{"formula": "CsRbLiRhBr6", "sg": "P3m1, no. 156", "case": "biaxial ε∥ = -1.5%, (11-20) plane", "xc": "B3PW91", "calculated smallest direct gap [eV]": 3.266}
{"formula": "Ca3SeC3", "sg": "P-6m2, no. 187", "case": "biaxial ε∥ = +1%, (0001) plane", "xc": "PBEsol", "energy relative to the unstrained cell [meV/atom]": 1.766, "mean in-plane stress, positive in tension [GPa]": 1.645}
{"formula": "ScIn6GaN8", "sg": "P3m1, no. 156", "xc": "PBEsol", "remark": "doubtful: the gap is so narrow that the bands may be inverted", "hole mass (harmonic mean over directions) [m_e]": 0.189}
{"formula": "Sn3As2SeS5", "sg": "P1, no. 1", "case": "biaxial ε∥ = -1%, (010) plane", "xc": "PET-OMAD-S (machine-learned potential)", "lowest optical phonon at the zone centre (negative if imaginary) [cm⁻¹]": 41.27}
{"formula": "ordered HgSe0.25Te0.75", "sg": "P3m1, no. 156", "xc": "revPBE0", "calculated band gap [eV]": 0.49}
{"formula": "ordered PbSe0.8Te0.2", "sg": "R-3m, no. 166", "xc": "r²SCAN", "energy of formation [eV/atom]": -0.64}
{"formula": "SbAu3", "sg": "Pmmn, no. 59", "xc": "HSE06", "energy of formation [eV/atom]": 0.06}
{"formula": "IrRhZnAl", "sg": "F-43m, no. 216", "xc": "SevenNet-l3i5 (machine-learned potential)", "energy of formation [eV/atom]": -0.72}
{"formula": "ZnMg3SeTe2S", "sg": "Pm", "xc": "PET-MAD-S 1.6 (machine-learned potential)", "transverse speed of sound in a polycrystal [km/s]": 2.220, "elastic Debye temperature [K]": 244.7}
{"formula": "LiNbTeO6", "sg": "R3, no. 146", "xc": "PBEsol", "bulk modulus [GPa]": 111}
{"formula": "Hf3Ni2Ga", "sg": "P4/mmm, no. 123", "xc": "r²SCAN", "volume [Å³/atom]": 16.6}
{"formula": "Sc2ZrAgCu2Al3", "sg": "Amm2, no. 38", "xc": "PET-OMat-S (machine-learned potential)", "lowest optical phonon at the zone centre (negative if imaginary) [cm⁻¹]": 114.9}